Calculated properties

When the neutral F vacancy (VF) (next to 1 Al) in weberite-type Ag₂CoAlF₇ (44-atom cell) is calculated with DFT (PBEsol) (remark: doubtful: the cell isn't fully relaxed), the net spin magnetization integrated over the cell is 13 Bohr magnetons and the maximum atom-resolved spin moment is 2.723 Bohr magnetons. When a substitutional Te impurity at the Br site (TeBr) in monoclinic CuH₆N₂Br (space group C2/c) (25% Te) is calculated with DFT-LDA, the net spin magnetization integrated over the cell is 0.972 Bohr magnetons and the maximum atom-resolved spin moment is 0.212 Bohr magnetons. When a neutral Ga-on-P antisite (next to 4 In) in In2GaP3 (space group Pmn21) (24-atom cell) is calculated with DFT (PBEsol) (remark: doubtful), the net spin magnetization integrated over the cell is 0.207 Bohr magnetons and the maximum atom-resolved spin moment is 0.028 Bohr magnetons. We ran optB88-vdW on the neutral Ag vacancy (VAg) (site 2 of 2) in rhombohedral Ag₂TlBiCl₆ (space group R3) (30-atom cell) (remark: doubtful) and found that its net spin magnetization integrated over the cell is 0.342 Bohr magnetons and its maximum atom-resolved spin moment is 0.048 Bohr magnetons. When a neutral F interstitial in RaMn2O3 (space group C2/m) (36-atom cell) is calculated with vdW-DF2, the net spin magnetization integrated over the cell is 0.999 Bohr magnetons and the maximum atom-resolved spin moment is 4.222 Bohr magnetons. When a substitutional Co impurity at the Ru site (CoRu) (site 4 of 9) in trigonal Ru₉Ir₅ (space group P3m1) (11.1% Co) is calculated with r2SCAN meta-GGA (remark: doubtful), the net spin magnetization integrated over the cell is 1.971 Bohr magnetons. We ran vdW-DF2 on a substitutional Mg impurity at the Al site (MgAl) (site 2 of 3) in orthorhombic InAl₆N₇ (space group Imm2) (8.33% Mg) (remark: doubtful: the moment doesn't fit the electron count, so bands are partly filled on this k-mesh) and found that its net spin magnetization integrated over the cell is 0.897 Bohr magnetons and its maximum atom-resolved spin moment is 0.147 Bohr magnetons. When a substitutional Zn impurity at the Li site (ZnLi) in trigonal lithium niobate (1 in 8) is calculated with HSE06 hybrid DFT (remark: doubtful), the net spin magnetization integrated over the cell is 0.500 Bohr magnetons and the maximum atom-resolved spin moment is 0.062 Bohr magnetons. When the neutral F vacancy (VF) (site 3 of 3) in monoclinic CsHPtF₆ (space group C2) (36-atom cell) is calculated with r2SCAN meta-GGA, the net spin magnetization integrated over the cell is 1 Bohr magnetons and the maximum atom-resolved spin moment is 0.567 Bohr magnetons. When the neutral O vacancy (VO) in trigonal LaIr₂O₆ (space group P3̄1m) (27-atom cell) is calculated with HSE06 hybrid DFT, the net spin magnetization integrated over the cell is 8.999 Bohr magnetons and the maximum atom-resolved spin moment is 0.964 Bohr magnetons. We ran r2SCAN meta-GGA on Sr substituting for K in K2B2S7 (space group P-1) (1 in 8) and found that its net spin magnetization integrated over the cell is 1 Bohr magnetons and its maximum atom-resolved spin moment is 0.245 Bohr magnetons. When a neutral Li-on-Ge antisite in Li2CdGeS4 (space group Pmn21) (32-atom cell) is calculated with DFT (PBEsol), the net spin magnetization integrated over the cell is 1 Bohr magnetons and the maximum atom-resolved spin moment is 0.223 Bohr magnetons. We ran r2SCAN+rVV10 on a substitutional N impurity at the O site (NO) (site 1 of 3) in monoclinic YCrO₄F (space group C2/m) (1 in 16) and found that its net spin magnetization integrated over the cell is 1 Bohr magnetons and its maximum atom-resolved spin moment is 0.585 Bohr magnetons. When a neutral O vacancy (4-fold site) in CaTiO3 (space group Imma) (40-atom cell) is calculated with r2SCAN+D3(BJ)-ATM (remark: doubtful: the moment doesn't fit the electron count, so bands are partly filled on this k-mesh), the net spin magnetization integrated over the cell is 1.703 Bohr magnetons and the maximum atom-resolved spin moment is 0.201 Bohr magnetons. When a neutral Ga vacancy in a sheet of GaAlSe3 (30-atom cell) is calculated with DFT (PBEsol) (remark: doubtful), the net spin magnetization integrated over the cell is 0.333 Bohr magnetons and the maximum atom-resolved spin moment is 0.056 Bohr magnetons. We ran r2SCAN+D3(BJ) on Sb substituting for Se (site 1 of 2) in Sn3S4Se2 (space group P3m1) (1 in 14) and found that its net spin magnetization integrated over the cell is 1 Bohr magnetons and its maximum atom-resolved spin moment is 0.247 Bohr magnetons. We ran BLYP on the neutral O vacancy (Vac_O) in trigonal Ta₂VO₆ (space group P3̄1m) (27-atom cell) and found that its net spin magnetization integrated over the cell is 9 Bohr magnetons and its maximum atom-resolved spin moment is 2.666 Bohr magnetons. We ran TASK on P substituting for O in a sheet of HPbOI (25% P) (remark: doubtful) and found that its net spin magnetization integrated over the cell is 0.167 Bohr magnetons and its maximum atom-resolved spin moment is 0.047 Bohr magnetons. When a neutral Mn-on-Cr antisite in a sheet of MnCr2O8 (33-atom cell) is calculated with DFT-LDA, the net spin magnetization integrated over the cell is 10 Bohr magnetons and the maximum atom-resolved spin moment is 2.769 Bohr magnetons. When a neutral Ti self-interstitial (Tiᵢ) in monoclinic YTiSi₂O₇ (space group C2) (33-atom cell) is calculated with r2SCAN meta-GGA, the net spin magnetization integrated over the cell is 5 Bohr magnetons and the maximum atom-resolved spin moment is 1.167 Bohr magnetons. We ran r2SCAN meta-GGA on the neutral In vacancy (VIn) (site 5 of 5) in monoclinic ordered InP₀.₄As₀.₆ (space group Cm) (30-atom cell) (remark: doubtful: the moment doesn't fit the electron count, so bands are partly filled on this k-mesh) and found that its net spin magnetization integrated over the cell is 0.750 Bohr magnetons and its maximum atom-resolved spin moment is 0.303 Bohr magnetons. We ran DFT (PBEsol) on a substitutional Mo impurity at the vanadium site (Mo_V) in cubic VInF₃ (space group Pm3̄m) (1 in 6) (remark: doubtful: the k-mesh, or the interpolation on it, may be too coarse) and found that its net spin magnetization integrated over the cell is 0.344 Bohr magnetons. We ran r2SCAN meta-GGA on a substitutional Sb impurity at the Te site (SbTe) (site 2 of 2) in tetragonal ordered HgS₀.₂₅Te₀.₇₅ (space group P4̄m2) (8.33% Sb) (remark: doubtful: the moment doesn't fit the electron count, so bands are partly filled on this k-mesh) and found that its net spin magnetization integrated over the cell is 0.753 Bohr magnetons and its maximum atom-resolved spin moment is 0.129 Bohr magnetons. We ran DFT (PBEsol) on a substitutional Cl impurity at the O site (ClO) (5-fold site) in tetragonal Ba₂SmCu₃O₆ (space group P4/mmm) (1 in 24) (remark: doubtful) and found that its net spin magnetization integrated over the cell is 19.44 Bohr magnetons. When a substitutional B impurity at the C site (BC) in hexagonal Tl₃CO₃F (space group P6₃/m) (1 in 4) is calculated with vdW-DF-C09 (remark: doubtful: the moment doesn't fit the electron count, so bands are partly filled on this k-mesh), the net spin magnetization integrated over the cell is 0.875 Bohr magnetons and the maximum atom-resolved spin moment is 0.204 Bohr magnetons. We ran DFT-LDA on Ca on a lattice site (CaCo) in beta-cobalt (1 in 27) (remark: doubtful) and found that its net spin magnetization integrated over the cell is 39.68 Bohr magnetons. When a substitutional Fe impurity at the Ga site (FeGa) (site 1 of 3) in orthorhombic InGa₂As₃ (space group Pmm2) (1 in 8) is calculated with TASK, the net spin magnetization integrated over the cell is 5 Bohr magnetons and the maximum atom-resolved spin moment is 3.810 Bohr magnetons. We ran r2SCAN meta-GGA on a substitutional Ti impurity at the La site (TiLa) in rhombohedral LaCu₃S₃ (space group R3̄) (1 in 4) and found that its net spin magnetization integrated over the cell is 1 Bohr magnetons and its maximum atom-resolved spin moment is 0.966 Bohr magnetons. When the neutral Cl vacancy (VCl) (site 2 of 2) in orthorhombic CaInCl₃ (space group Cmcm) (30-atom cell) is calculated with DFT-LDA (remark: doubtful: a missing or small moment may come from starting with too little spin, or none), the net spin magnetization integrated over the cell is 0.000 Bohr magnetons and the maximum atom-resolved spin moment is 0.000 Bohr magnetons. When a neutral Ni-on-Ti antisite in HfTi3Ni4Si4 (space group P-43m) (24-atom cell) is calculated with DFT (PBEsol) (remark: doubtful: the moment doesn't fit the electron count, so bands are partly filled on this k-mesh), the net spin magnetization integrated over the cell is 2.487 Bohr magnetons and the maximum atom-resolved spin moment is 0.787 Bohr magnetons. We ran DFT-LDA on a substitutional Te impurity at the I site (TeI) in rhombohedral CaI₂ (calcium iodide) (space group R3̄m) (1 in 24) and found that its net spin magnetization integrated over the cell is 1 Bohr magnetons. We ran LAK on a substitutional Ti impurity at the Al site (TiAl) in cubic Ca₄Al₆O₁₃ (tetracalcium trialuminate) (space group I4̄3m) (1 in 12) and found that its net spin magnetization integrated over the cell is 0.926 Bohr magnetons and its maximum atom-resolved spin moment is 0.806 Bohr magnetons.